[r2SCAN meta-GGA] orthorhombic Sc₉S₂ (Cmc2₁, No. 36): mean Bader basin volume (Sc) = 19.8 Å³, mean Bader basin volume (S) = 25.9 Å³